Simulation summary

Ca2Cd2As2Se (space group R-3m, No. 166), neutral selenium vacancy, Se-rich conditions by r2SCAN+rVV10 → defect formation energy 5.12 eV
Mn3In2Te3O18 (space group R32, No. 155), neutral oxygen vacancy, O-rich conditions by r²SCAN → defect formation energy 2.30 eV
MnAl2GeN4 (space group Pmn21, No. 31), neutral nitrogen vacancy, N-rich conditions by r²SCAN → defect formation energy 3.87 eV
Zr15WO9N16 (space group R3, No. 146), neutral nitrogen vacancy, N-rich conditions by r²SCAN → defect formation energy 1.52 eV
La4ScAu2Bi (space group I4/mcm, No. 140), neutral bismuth vacancy, Bi-rich conditions by r2SCAN+rVV10 → defect formation energy 3.76 eV
CaPb2S3 (space group C2/m, No. 12), neutral sulfur vacancy, S-rich conditions by r2SCAN+rVV10 → defect formation energy 3.16 eV
Li32ScHf15N31 (space group Cm, No. 8), neutral nitrogen vacancy, N-rich conditions by r²SCAN → defect formation energy 4.56 eV
pyrochlore gadolinium hafnate, neutral oxygen vacancy, O-rich conditions by r²SCAN → defect formation energy 5.91 eV
RhCu9Al8 (space group P2/c, No. 13), neutral copper vacancy, Cu-rich conditions by r²SCAN → defect formation energy 0.44 eV
Zr3Au4Sn4 (space group P-43m, No. 215), neutral tin vacancy, Sn-rich conditions by r²SCAN → defect formation energy 3.14 eV
Tl2TiO5 (space group Pnma, No. 62), neutral oxygen vacancy, O-rich conditions by r²SCAN → defect formation energy 0.98 eV
HfNbC (space group P3m1, No. 156), neutral carbon vacancy, C-rich conditions by r²SCAN → defect formation energy 2.52 eV
Ca2Ir2Al (space group Immm, No. 71), neutral calcium vacancy, Ca-rich conditions by r²SCAN → defect formation energy 3.14 eV
RbNaTa2O6 (space group P4/mmm), neutral O vacancy, O-rich by r²SCAN → defect formation energy 5.75 eV
RbTh2(AsO4)3 (space group C2/c, No. 15), neutral oxygen vacancy, O-rich conditions by GGA-PBEsol → defect formation energy 2.18 eV
Ba3V6O17(O2) (space group P1, No. 1), neutral vanadium vacancy, V-rich conditions by r²SCAN → defect formation energy 9.27 eV